Calculated properties

formula	space group	case	method	remark	Seebeck coefficient α for a doping density of 1e+18/cm³ at 600 K [μV/K]	Seebeck coefficient α for a doping density of 1e+19/cm³ at 600 K [μV/K]	Seebeck coefficient α for a doping density of 1e+20/cm³ at 600 K [μV/K]	Seebeck coefficient α for a doping density of 1e+21/cm³ at 600 K [μV/K]
AgInO8W2	No. 13	holes	r2SCAN + spin-orbit coupling	The holes are so heavy that they may hop rather than move in bands, which the calculation assumes	836	637	439	242